Simulation summary

Q: What does HSE06 give for Mn2 O5 Ti1 (C2/c)?
A: The net spin moment is 0.00 μB per atom.

Q: What does HSE06 give for Bi12 O28 Re1 Rh1 Ta2 (P1)?
A: The net spin moment is 0.00 μB per atom.